Crystal  Symmetry  System  Method  Remark  Result
zincite (zinc(II) oxide)  -  +3% biaxial strain in the (0001) plane  BLYP  -  E_strain 13.86 meV atom⁻¹; ⟨σ_∥⟩ (tension positive) 5.909 GPa
Ga5As4Sb  Cm, No. 8  +3% uniaxial strain along [010]  GFN1-xTB (tight binding)  -  E_strain 4.745 meV atom⁻¹; σ (uniaxial, tension positive) 1.970 GPa
InAl3AsBi3  Cm, No. 8  -2.4% biaxial strain in the (001) plane  GGA-PBEsol  -  E_strain 8.575 meV atom⁻¹; ⟨σ_∥⟩ (tension positive) -1.836 GPa
SiGe  R-3m, No. 166  -1% biaxial strain in the (0001) plane  GFN1-xTB (tight binding)  -  E_strain 2.449 meV atom⁻¹; ⟨σ_∥⟩ (tension positive) -1.726 GPa
aurivilliusite (Hg2OI)  -  +0.8% uniaxial strain along [100]  PBE+D3(BJ)  -  E_strain 0.279 meV atom⁻¹; σ (uniaxial, tension positive) 0.430 GPa
BaHfN2  R3m, No. 160  -1.2% biaxial strain in the (0001) plane  PET-MAD-S 1.6+D3(BJ) (machine-learned potential)  -  E_strain 3.551 meV atom⁻¹; ⟨σ_∥⟩ (tension positive) -2.494 GPa
InGaPAs  P3m1, No. 156  +3% biaxial strain in the (0001) plane  GGA-PBE  -  E_strain 16.83 meV atom⁻¹; ⟨σ_∥⟩ (tension positive) 3.458 GPa
Cd2SeTe  P3m1  +1.6% biaxial strain in the (0001) plane  PBE+D3(BJ)  -  E_strain 3.502 meV atom⁻¹; ⟨σ_∥⟩ (tension positive) 1.096 GPa
TaWMo2P4  Amm2, No. 38  +2% biaxial strain in the (001) plane, other dimensions held  PET-OMat-S (machine-learned potential)  -  E_strain 19.53 meV atom⁻¹; ⟨σ_∥⟩ (tension positive) 9.907 GPa
Mo4S3Te5  Cm  -0.75% uniaxial strain along [100]  r2SCAN+rVV10  -  E_strain 0.246 meV atom⁻¹; σ (uniaxial, tension positive) -0.336 GPa
NbW  I41/amd, No. 141  -3% biaxial strain in the (110) plane  DFT-LDA  doubtful: it includes the strain energy of another functional's geometry  E_strain -3.872 meV atom⁻¹
BaPbSn2O6  P4/mmm, No. 123  +0.5% uniaxial strain along [001]  SevenNet-0 (machine-learned potential)  -  E_strain 0.240 meV atom⁻¹; σ (uniaxial, tension positive) 1.066 GPa
TiSiC2  P63mc  +3% biaxial strain in the (0001) plane  GGA-PBEsol  -  E_strain 24.02 meV atom⁻¹; ⟨σ_∥⟩ (tension positive) 10.75 GPa
alpha-gallium  -  -4.5% biaxial strain in the (001) plane  PET-OMAD-S (machine-learned potential)  -  E_strain 28.15 meV atom⁻¹; ⟨σ_∥⟩ (tension positive) -5.405 GPa
MnFeP2  Pmn21  +6.75% shear strain between [001] and [100]  PET-OMat-S (machine-learned potential)  -  E_strain 22.66 meV atom⁻¹; shear component of the stress tensor 9.691 GPa
bismuth(III) selenide (Bi2Se3)  Pnma, No. 62  -1.6% biaxial strain in the (010) plane  MACE-MPA-0+D3(BJ) (machine-learned potential)  -  E_strain 2.645 meV atom⁻¹; ⟨σ_∥⟩ (tension positive) -0.953 GPa